| crystal | system | method | remark | BE(O 1s) relative to E_vac of the surface prior to adsorption (single-line experimental calibration) [eV] | O 1s chemical shift referenced to the substrate's own O 1s line [eV] |
|---|---|---|---|---|---|
| amorphous HfO2 with 6.7 OH per nm² | surface O atom (bonded to Hf, and to Hf of the adsorbate; level with the adsorbate-free surface's top heavy atom) beside the adsorbed product of the step O-Hf(NMe2)3* + H2O → O-Hf(NMe2)2(OH)* + HNMe2 (earlier: Hf(NMe2)4 binds at O-H and loses NMe2 as HNMe2), coverage 0.84 per nm² | HSE06 ΔSCF on r2SCAN+rVV10 geometries | its lab check passed, but had no case like this; one small patch, and a learned potential made the glass; the product may have lower forms | 534.44 | 0.09 |